Relaxed structures from a DFT study of Si on La's site next to a vacancy of O in La2O3 (P-3m1); on the O site with 4 La at 2.37 to 2.45 Å

They can include metastable forms, forms that only their symmetry keeps from distorting, and reference structures, such as a clean host or a free molecule. Many lattices were held, and may come from another functional. Learned potentials proposed many of the starting structures, and made any amorphous part.

A supercell with the defect (47 La, 71 O and 1 Si atoms, charge +1), relaxed in r2SCAN:
119
Lattice="0 13.6321 0 11.8057 -6.816 0 0 -6.816 -12.254" pbc="T T T"
O 3.938 -0.014 -12.252
O 7.839 -6.826 -12.246
O 9.838 -3.39 -12.249
O 1.97 -3 -12.208
O 11.455 -0.175 -12.194
O 5.897 3.417 -12.24
O 4.257 -6.993 -12.149
La 9.862 -7.94 -10.759
La 0.012 -4.563 -10.805
La 3.936 -4.572 -10.79
La 7.849 -4.575 -10.762
La 11.765 -4.482 -10.78
La 5.853 -1.14 -10.763
La 3.982 2.312 -10.772
La 1.995 5.712 -10.807
La 5.936 -7.958 -10.731
La 1.979 -1.113 -10.746
La 9.812 -1.148 -10.735
La 7.872 2.237 -10.734
O 1.958 1.247 -10.168
O 7.96 -9.148 -10.117
O 11.781 -9.108 -10.079
O 1.968 -5.667 -10.148
O 9.841 -5.68 -10.133
O 3.954 -2.301 -10.06
O 7.781 -2.312 -10.131
O 5.914 1.125 -10.104
O 3.926 4.538 -10.057
O 0.029 4.552 -10.08
O 5.904 -5.656 -10.032
O 9.834 1.166 -10.049
O 9.832 -7.943 -8.329
O 0.012 -4.569 -8.294
O 3.926 -4.57 -8.283
O 7.873 -4.544 -8.301
O 11.784 -4.527 -8.319
O 1.968 -1.1 -8.277
O 5.896 -1.133 -8.309
O 9.802 -1.144 -8.266
O 3.954 2.271 -8.313
O 7.87 2.265 -8.27
O 1.981 5.718 -8.337
O 5.953 -7.957 -8.237
La 11.793 -9.103 -7.677
La 9.825 -5.69 -7.675
La 3.938 -2.291 -7.666
La 1.965 1.181 -7.735
La 0.021 4.584 -7.688
La 3.932 4.565 -7.664
La 5.904 -5.671 -7.625
La 7.839 -2.284 -7.649
La 5.909 1.123 -7.646
La 9.847 1.135 -7.633
La 7.908 4.528 -7.636
La 1.969 7.953 -7.648
O 1.95 3.425 -6.19
O 7.977 -6.771 -6.068
O 11.767 -6.782 -6.147
O 1.961 -3.355 -6.126
O 5.89 -3.388 -6.122
O 9.868 -3.449 -6.095
O 3.944 0.026 -6.125
O 7.817 0 -6.082
O 5.866 3.36 -6.093
O 9.882 3.459 -6.122
O 0.014 6.745 -6.097
O 3.91 6.763 -6.085
La 11.761 -4.517 -4.843
La 1.982 -1.138 -4.776
La 3.96 2.265 -4.753
La 9.839 -7.929 -4.623
La 7.905 -4.572 -4.581
La 3.938 -4.518 -4.598
La 5.917 -1.139 -4.631
La 9.866 -1.149 -4.591
La 7.84 2.25 -4.596
La 11.803 2.327 -4.587
La 1.963 5.689 -4.624
La 5.864 5.655 -4.593
O 1.923 1.167 -4.085
O 7.898 -2.291 -3.963
O 9.848 1.146 -3.962
O 7.845 4.53 -3.98
O 5.897 7.94 -3.961
O 1.958 7.994 -3.971
O 0.087 -2.197 -3.924
O 3.872 -2.228 -3.947
O 5.838 1.162 -3.92
O 0.008 4.427 -3.87
O 3.915 4.446 -3.925
O 9.959 -5.614 -3.847
Si 1.939 1.159 -2.349
O 5.943 -1.166 -2.231
O 9.853 -1.126 -2.154
O 2.047 -0.539 -2.169
O 3.465 1.913 -2.167
O 7.831 2.247 -2.154
O 5.855 5.647 -2.153
O 9.79 5.64 -2.237
O 1.984 5.753 -2.239
O 3.937 9.138 -2.157
O 7.87 -4.567 -2.149
O 11.802 2.342 -2.145
La 7.885 -2.285 -1.53
La 3.928 -2.159 -1.512
La 5.806 1.081 -1.499
La 9.834 1.158 -1.52
La 3.832 4.466 -1.505
La 7.844 4.522 -1.537
La 0.071 4.598 -1.457
La 5.882 7.941 -1.518
La 1.968 7.997 -1.53
La 0.023 11.503 -1.507
La 9.831 -5.76 -1.447
O 10.075 -3.542 -0.172
O 5.708 3.282 -0.112
O 0.01 6.762 -0.069
O 1.976 10.478 -0.137
O 7.921 6.832 -0.048
